Computed values

[RPBE] diffusion of the N self-interstitial along the (10-13) twin boundary in WC-type TaN (remark: not checked against measurements): ΔE_seg (reference: same defect in bulk TaN, negative = segregation favored) = -4.09 eV